Calculations on Ba$_{3}$SrIrPt$_{3}$ (P6$_{3}$/mmc) with r2SCAN+rVV10 yield a largest intraband plasma frequency of 4.17 eV and an ω$_{p}$,max/ω$_{p}$,mid of 2.8.
Calculations on Cs3Tl5 (P4/mmm) with r2SCAN+rVV10 yield a largest intraband plasma frequency of 3.04 eV and an ω$_{p}$,max/ω$_{p}$,mid of 2.5.